At the DFT-r2SCAN level, Bi<sub>2</sub>Pd<sub>9</sub>Ti (P4/mmm) shows a bulk elastic modulus of 151 GPa.

At the DFT-r2SCAN level, SnIn<sub>2</sub>PdSr (I4mm) shows a bulk elastic modulus of 60 GPa.